Simulation summary

According to r²SCAN, Mg₂PtSi (space group P6₃/mmc) has a magnetic moment of 0.0 μ_B/atom.
According to r²SCAN, Li₂PNS₂ (space group Cmc2₁) has a magnetic moment of 0.0 μ_B/atom.
At the r²SCAN level, HgZn₃ (space group Cmcm) shows a magnetic moment of 0.0 μ_B/atom.
According to r2SCAN+rVV10, Tl₂(BH₄)Br (space group R3m) has a magnetic moment of 0.0 μ_B/atom.
At the r²SCAN level, Na₃Au (space group P6₃/mcm) shows a magnetic moment of 0.0 μ_B/atom.
According to r²SCAN, AcPaPt₂P₂ (space group P3̄m1) has a magnetic moment of 0.0 μ_B/atom.
At the r²SCAN level, KNi₃In₅ (space group P6/mmm) shows a magnetic moment of 0.0 μ_B/atom.
At the r²SCAN level, TlReO4 (space group P-4) shows a magnetic moment of 0.0 μ_B/atom.